At the HISS level, a (110)-oriented surface of cubic CoU (I213, #199) (film 13.2 angstroms in thickness) shows a calculated energy band gap of 0.00 eV. According to DFT (PBEsol), a neutral H interstitial in WSi2C3 (P3m1) (24-atom cell, from the pure elements) has a ΔEf of 0.01 eV. According to mBEEF, a (100)-oriented surface of tetragonal Pt2MnZr (I4/mmm, #139) (film 10.0 angstroms in thickness) has a work function φ of 4.23 eV. At the r2SCAN meta-GGA level, gold-site silver in monoclinic Bi2Au2NaK3 (Pm, #6) (doped with 12.5% silver) shows a calculated widest gap in the density of states around EF of 0.887 eV and a calculated energy gap between occupied and unoccupied states of 0.887 eV. According to SevenNet-0 (machine-learned potential), Ir substituting for Pt (7-fold site) in SrPt3Si2 (P63/mmc) (1 in 18) has a ΔE_sub of 0.39 eV. At the HSE06 hybrid DFT level, a (010)-oriented surface of orthorhombic V3C (Pnma, #62) (film 9.8 angstroms in thickness) shows a calculated energy band gap of 0.00 eV. At the HSE06 hybrid DFT level, a (10-11)-oriented surface of rhombohedral Ni6W7 (R-3m, #166) (film 4.1 angstroms in thickness) shows an electronic DOS in a window of about ±0.2 eV centered on the Fermi energy of 0.644 states/eV per atom. At the DFT (PBEsol) level, Te substituting for Si in FeSi-type RuSi (P213) (1 in 16) shows a calculated energy gap between occupied and unoccupied states of 0.000 eV. According to HSE12s, nickel-site gold (next to 4 Cu, 1 Sb and 3 Sn) in trigonal Sn2Cu3Ni6Sb (P-3m1, #164) (1 in every 24 substituted) has an electronic DOS in a window of about ±0.4 eV centered on the Fermi energy of 0.335 states/eV per atom. At the DFT-LDA level, tetragonal GaInP2 (P4/mmm, #123) (remark: doubtful: it includes the strain energy of another functional's geometry) shows a ΔE_mix vs. Fm-3m InP and Fm-3m GaP of 50.69 meV atom⁻¹. According to optPBE-vdW, tungsten-site molybdenum in orthorhombic TiWNb2Si4 (Pmm2, #25) (1 in every 4 substituted) (remark: doubtful: it includes the strain energy of another functional's geometry) has a ΔE_sub of -0.36 eV. According to DFT (PBEsol), orthorhombic Ca2RbCl5 (Immm, #71) has an electron effective mass m* of 0.90 m₀. At the HSE12s level, a neutral Ag interstitial in Sr2AgCu3P4 (P-4m2) (30-atom cell) shows an electronic DOS in a window of about ±0.4 eV centered on the Fermi energy of 0.257 states/eV per atom. At the HSE06 hybrid DFT level, a (110)-oriented surface of tetragonal Ag4AuBa5 (P4/mmm, #123) (film 11.3 angstroms in thickness) shows a calculated energy band gap of 0.00 eV. In experiments on AgCl (Fm-3m), the electron affinity is 3 eV. According to TASK, a (11-20)-oriented surface of rhombohedral silver monochloride (R3m, #160) (film 8.4 angstroms in thickness) has an electron affinity (EA) of 3.85 eV. At the DFT (PBEsol) level, a (100)-oriented surface of monoclinic AlGa2Fe6 (C2/m, #12) (film 3.9 angstroms in thickness) (remark: doubtful: the cells may differ in a second way, such as a distortion that only some of them made, so their differences needn't come from the stated change) shows a work function φ of 3.82 eV. According to HSE06 hybrid DFT, tetragonal In3Zr2 (P4/m, #83) has an average volume per atom of 22.1 Å3/atom. At the MEAM (force field) level, a (100)-oriented surface of tetragonal Fe3Mn (I4/mmm, #139) (film 3.4 angstroms in thickness) shows a surface energy γ of 2.05 J/m². At the DFT-LDA level, Pb substituting for Bi (site 2 of 2) in CsBi2Br7 (P-1) (1 in 8) shows a total magnetization of the cell of 1 μ_B and a maximum site-projected spin moment of 0.198 μ_B. According to HSE06 hybrid DFT, A15 SnTa3 (remark: doubtful: it includes the strain energy of another functional's geometry) has an E_form of -0.14 eV per atom. At the r2SCAN meta-GGA level, the (110) surface of MnFe3Ni (I4mm) (7.9 Å film) shows a magnetic moment per atom of 2.68 Bohr magnetons per atom. At the r2SCAN meta-GGA level, zirconium-site niobium in orthorhombic TiZr2HfSi8 (Amm2, #38) (1 in every 8 substituted) shows a ΔE_sub of 0.90 eV. According to PET-OMat-S (machine-learned potential), CaMgGa2Al (I-4m2) (remark: without LO-TO splitting) has a highest-frequency Γ mode without LO–TO splitting of 275 cm⁻¹. According to HSE06 hybrid DFT, a (101) film of Zr5Ga3 (about 7 Å thick, with In for the outermost Ga) has a calculated energy band gap of 0.00 eV.